First-principles data

Within r²SCAN, Ni2CuAl [I4/mmm] is found to have a mean net atomic charge of Ni from Bader analysis of -0.83 e, a mean net atomic charge of Cu from Bader analysis of -0.24 e and a mean net atomic charge of Al from Bader analysis of 1.91 e.
the lithium tantalum niobium oxide Li$_8$TaNb$_7$O$_{24}$ [R3, no. 146] was studied in r²SCAN, where its mean net atomic charge of Li from Bader analysis equals 0.91 e, its mean net atomic charge of Ta from Bader analysis equals 3.02 e, its mean net atomic charge of Nb from Bader analysis equals 2.88 e and its mean net atomic charge of O from Bader analysis equals -1.27 e.
AlGeF$_5$ [Immm, no. 71] was studied in r²SCAN, where its mean net atomic charge of Al from Bader analysis equals 2.65 e, its mean net atomic charge of Ge from Bader analysis equals 1.62 e and its mean net atomic charge of F from Bader analysis equals -0.85 e.
Within r²SCAN, Fe2SbS3 [Pm] is found to have a mean net atomic charge of Fe from Bader analysis of 0.71 e, a mean net atomic charge of Sb from Bader analysis of 0.57 e and a mean net atomic charge of S from Bader analysis of -0.66 e.
La$_3$Pd$_8$Ga$_3$ intermetallic [C2/m, no. 12] was studied in r²SCAN, where its mean net atomic charge of La from Bader analysis equals 1.59 e, its mean net atomic charge of Pd from Bader analysis equals -0.70 e and its mean net atomic charge of Ga from Bader analysis equals 0.29 e.
Within r2SCAN+rVV10, ZrSeSBr2 [P-1, #2] is found to have a mean net atomic charge of Zr from Bader analysis of 2.09 e, a mean net atomic charge of Se from Bader analysis of -0.26 e, a mean net atomic charge of S from Bader analysis of -0.61 e and a mean net atomic charge of Br from Bader analysis of -0.61 e.
LaMgSnBi intermetallic [Pmmm, no. 47] was studied in r2SCAN+rVV10, where its mean net atomic charge of La from Bader analysis equals 1.26 e, its mean net atomic charge of Mg from Bader analysis equals 1.21 e, its mean net atomic charge of Sn from Bader analysis equals -1.20 e and its mean net atomic charge of Bi from Bader analysis equals -1.27 e.
K$_2$ZnSiO$_4$ [Pca2$_1$, no. 29] was studied in r²SCAN, where its mean net atomic charge of K from Bader analysis equals 0.85 e, its mean net atomic charge of Zn from Bader analysis equals 1.32 e, its mean net atomic charge of Si from Bader analysis equals 3.30 e and its mean net atomic charge of O from Bader analysis equals -1.58 e.
C8H9NOS [P-1] was studied in r2SCAN+rVV10, where its mean net atomic charge of C from Bader analysis equals 0.19 e, its mean net atomic charge of H from Bader analysis equals 0.11 e, its mean net atomic charge of O from Bader analysis equals -1.16 e, its mean net atomic charge of N from Bader analysis equals -1.33 e and its mean net atomic charge of S from Bader analysis equals -0.03 e.
Within r²SCAN, Sr2Ga7Ge [P-4m2] is found to have a mean net atomic charge of Sr from Bader analysis of 1.39 e, a mean net atomic charge of Ga from Bader analysis of -0.32 e and a mean net atomic charge of Ge from Bader analysis of -0.57 e.
PbN2S2 [P212121] was studied in r2SCAN+rVV10, where its mean net atomic charge of Pb from Bader analysis equals 1.19 e, its mean net atomic charge of N from Bader analysis equals -1.50 e and its mean net atomic charge of S from Bader analysis equals 0.91 e.
NaCl-type erbium monobismuthide was studied in r2SCAN+rVV10, where its mean net atomic charge of Er from Bader analysis equals 1.63 e and its mean net atomic charge of Bi from Bader analysis equals -1.63 e.